DFT results

r2SCAN meta-GGA run on Li2ScTiS4 [P2/m] finished: mean Li Bader volume = 3.6 Å^3, mean Sc Bader volume = 9.8 Å^3, mean Ti Bader volume = 9.8 Å^3, mean S Bader volume = 27.6 Å^3
r2SCAN meta-GGA run on Fr2YbAgF6 [Fm-3m] finished: formation energy = -3.07 eV/atom
r2SCAN meta-GGA run on Rh2AuGa2 [P4/mbm], 197Au Mössbauer spectrum finished: quadrupole splitting ΔE_Q of Au = 0.06 mm/s, electric field gradient (EFG) V_zz at gold nuclei = 0.61 ×10²¹ V/m², η of the EFG at Au = 0.00
r²SCAN + spin-orbit coupling run on Zr2Co2In [Cmmm] finished: Zr orbital moment for magnetization along [1 0.19 0] = 0.001 Bohr magnetons, Co orbital moment for magnetization along [1 0.19 0] = 0.061 Bohr magnetons, Zr orbital moment for magnetization along [1 −0.43 0] = -0.003 Bohr magnetons, Co orbital moment for magnetization along [1 −0.43 0] = 0.053 Bohr magnetons
r²SCAN+rVV10 shifted to the HSE06 gap run on AgAuH2F8 [C2/m] finished: n(589 nm) = 3.02
r²SCAN + spin-orbit coupling run on NiRhPtAl [I-4m2] finished: magnetocrystalline anisotropy constant = 0.36 MJ/m³, magnetocrystalline anisotropy energy = 0.12 meV per magnetic atom, μ₀H_K = 2.9 T, dimensionless magnetic hardness (κ) = 2.13, theoretical maximum energy product = 20 kJ/m³
HSE06 + spin-orbit coupling run on Li3CuO3 [P42/mnm], holes (remark: The holes are so heavy that they may hop rather than move in bands, which the calculation assumes) finished: peak relaxation-time-normalized power factor at room temperature = 24 ×10¹⁰ W/(m K² s), peak relaxation-time-normalized power factor at 600 K = 31 ×10¹⁰ W/(m K² s), peak relaxation-time-normalized power factor at 900 K = 33 ×10¹⁰ W/(m K² s)
r2SCAN meta-GGA run on Sc4RuAg [P4/mmm] finished: free-carrier plasma frequency = 2.92 eV, Fermi velocity v_F (rms) = 3.13 ×10⁵ m/s, ρλ = 19.9 ×10⁻¹⁶ Ω m², lowest plasma frequency ω_p = 2.27 eV, plasma frequency along the direction where it is highest = 3.20 eV, ρλ along the most favorable axis = 17.1 ×10⁻¹⁶ Ω m²
r2SCAN meta-GGA run on TiPd [P4/mmm] finished: Néel point = 93 K, Weiss temperature θ_W = 216 K
r²SCAN + spin-orbit coupling run on Pb4TiO6 [Cc], electrons finished: thermopower S with 1e+21 carriers/cm³ at room temperature = -38 μV/K
r2SCAN meta-GGA run on HfPd5Al4 [P4/mmm] finished: η of the EFG at Hf = 0.00
r²SCAN with HSE06 band edges run on tetragonal double perovskite Ba2YTaO6, Mg substituting for Y (Mg_Y) finished: PL FWHM (300 K, electron capture, initial charge 0) = 0.67 eV